Formula & System & Functional & Remark & Stable charge with the Fermi level at the VBM of amorphous HfO2 [e] & Stable charge with the Fermi level at the CBM of amorphous HfO2 [e] \\
\hline
near-interfacial H_i defect in an a-HfO$_2$/a-SiO$_2$ stack & 0.8 Å into the amorphous HfO2 from interface 1, bonded to 1 O at charge +1, bonded to 2 Hf at charge -1 & HISS & one site in one model; shallow levels aren't counted & 1 & -1 \\